Within r²SCAN, an In atom (bonded to 5 O; 2.94 Å from the defect) at an O vacancy with one H 6.0 Å away (charge -1; as H on metal; the missing O was bonded to 1 In and 2 Ga; the metals nearest to the vacant site are In at 2.0 Å, Zn at 2.3 Å, Ga at 2.5 Å, Ga at 3.0 Å and In at 3.1 Å) in amorphous In-Ga-Zn oxide (In:Ga:Zn = 2:3:1) (remark: not checked against measurements; a learned potential made the glass; it may ionize in a larger cell; metals trap two of the electrons, and in HSE06 such forms are almost never as stable as charge +1; without the cell's charged background, about 0.2 eV higher per unit of positive charge; with the core hole its sign may differ) is found to have an initial-state In 1s binding-energy shift (relative to its element's mean in the defect-free film) of 0.47 eV and an initial-state In 1s binding-energy shift (relative to the same atom without the defect) of 0.07 eV.
An In atom (bonded to 5 O; to 6 O without the defect; 3.58 Å from the defect) at an O vacancy (charge 0; the missing O was bonded to 2 In and 1 Ga; nearest metals In at 1.7 Å, In at 1.9 Å, Ga at 2.0 Å, In at 3.6 Å and In at 3.8 Å) in amorphous In-Ga mixed oxide with a molar In-to-Ga ratio of 2:1 was studied in r²SCAN (remark: not checked against measurements; a learned potential made the glass; with the core hole its sign may differ), where its initial-state In 1s binding-energy shift (relative to its element's mean in the defect-free film) equals -0.44 eV and its initial-state In 1s binding-energy shift (relative to the same atom without the defect) equals -0.23 eV.
An In atom (bonded to 5 O and 1 H; to 5 O without the defect; 1.96 Å from the defect) at an O vacancy with one H 3.5 Å away (charge -1; as H on metal; the missing O was bonded to 2 In and 1 Zn; the metals nearest to the vacant site are In at 1.6 Å, Zn at 1.7 Å, Zn at 1.8 Å, In at 3.6 Å and Zn at 4.0 Å) in amorphous In-Ga-Zn-O (In:Ga:Zn = 2:1:2) was studied in r²SCAN (remark: not checked against measurements; a learned potential made the glass; metals trap two of the electrons, and in HSE06 such forms are almost never as stable as charge +1; without the cell's charged background, about 0.2 eV higher per unit of positive charge; with the core hole its sign may differ), where its initial-state In 1s binding-energy shift (relative to its element's mean in the defect-free film) equals 0.41 eV and its initial-state In 1s binding-energy shift (relative to the same atom without the defect) equals 0.10 eV.
Within r²SCAN, an In atom (neighbours O at 2.04, 2.14, 2.18, 2.21 and 2.45 Å; H at 1.87 Å; nearest metal In at 3.27 Å; 1.87 Å from the defect) at an O vacancy holding one H (charge -1; as H on metal; the missing O was bonded to 3 In; nearest metals In at 1.7 Å, In at 1.9 Å, In at 2.2 Å, In at 3.3 Å and In at 3.7 Å) in glassy In₂O₃ (remark: not checked against measurements; a learned potential made the glass; the structure isn't a minimum in HSE06; it may ionize in a larger cell; metals trap two of the electrons, and in HSE06 such forms are almost never as stable as charge +1; without the cell's charged background, about 0.2 eV higher per unit of positive charge; with the core hole its sign may differ) is found to have an initial-state In 1s binding-energy shift (relative to its element's mean in the defect-free film) of -0.26 eV and an initial-state In 1s binding-energy shift (relative to the same atom without the defect) of -0.02 eV.
Within r²SCAN, an In atom (bonded to 6 O; to 5 O without the defect; 3.61 Å from the defect) at an O vacancy (charge 0; the missing O was bonded to 3 In and 1 Zn; nearest metals In at 1.2 Å, In at 2.2 Å, In at 2.4 Å, Zn at 2.6 Å and In at 3.6 Å) in amorphous In-Zn mixed oxide with a molar In-to-Zn ratio of 2:1 (remark: not checked against measurements; a learned potential made the glass; it may ionize in a larger cell; with the core hole its sign may differ) is found to have an initial-state In 1s binding-energy shift (relative to its element's mean in the defect-free film) of 0.03 eV and an initial-state In 1s binding-energy shift (relative to the same atom without the defect) of 0.01 eV.
Within r²SCAN, an In atom (bonded to 6 O; 2.96 Å from the defect) at interstitial H (charge -1; as a hydroxyl; nearest metals Zn at 2.2 Å, Zn at 2.4 Å, Zn at 2.5 Å, In at 3.0 Å and In at 3.1 Å) in amorphous In-Ga-Zn-O (In:Ga:Zn = 3:2:1) (remark: not checked against measurements; a learned potential made the glass; the structure isn't a minimum in HSE06; it may ionize in a larger cell; metals trap two of the electrons, and in HSE06 such forms are almost never as stable as charge +1; without the cell's charged background, about 0.2 eV higher per unit of positive charge; with the core hole its sign may differ) is found to have an initial-state In 1s binding-energy shift (relative to its element's mean in the defect-free film) of -0.32 eV and an initial-state In 1s binding-energy shift (relative to the same atom without the defect) of -0.10 eV.
An In atom (with a share of the trapped electrons; neighbours O at 2.15, 2.21, 2.27, 2.36 and 2.36 Å; nearest metal In at 2.74 Å; 2.72 Å from the defect) at interstitial H (charge -1; as a hydroxyl; nearest metals Ga at 2.4 Å, In at 2.6 Å, In at 2.7 Å, In at 2.7 Å and In at 3.2 Å) in amorphous In-Ga-Zn-O (In:Ga:Zn = 10:1:1) was studied in r²SCAN (remark: not checked against measurements; a learned potential made the glass; metals trap two of the electrons, and in HSE06 such forms are almost never as stable as charge +1; includes a lasting rearrangement of the glass; without the cell's charged background, about 0.2 eV higher per unit of positive charge; with the core hole its sign may differ), where its initial-state In 1s binding-energy shift (relative to its element's mean in the defect-free film) equals 0.53 eV and its initial-state In 1s binding-energy shift (relative to the same atom without the defect) equals 0.61 eV.
Within r²SCAN, an In atom (with a share of the trapped electrons; neighbours O at 2.14, 2.17, 2.20, 2.27 and 2.49 Å; nearest metal Ga at 2.68 Å; 2.75 Å from the defect) at interstitial H (charge -1; as a hydroxyl; nearest metals Ga at 2.5 Å, In at 2.7 Å, In at 2.8 Å, In at 3.2 Å and Ga at 3.2 Å) in amorphous In-Ga-Zn-O (In:Ga:Zn = 1:4:1) (remark: not checked against measurements; a learned potential made the glass; metals trap two of the electrons, and in HSE06 such forms are almost never as stable as charge +1; without the cell's charged background, about 0.2 eV higher per unit of positive charge; with the core hole its sign may differ) is found to have an initial-state In 1s binding-energy shift (relative to its element's mean in the defect-free film) of -0.26 eV and an initial-state In 1s binding-energy shift (relative to the same atom without the defect) of -0.13 eV.